1. C dangling-bond trap with three Si back-bonds near the nitridated SiO$_2$/4H-SiC interface on the polar faces, 1.0 Å into the 4H-SiC from interface 2, the C face, (000-1), of 4H-SiC against nitrided SiO2: HSE06 (remark: one site in one model; this method missed its lab check) isotropic part of the C-13 hyperfine tensor on the atom with the most spin, charge state 0 108.4 MHz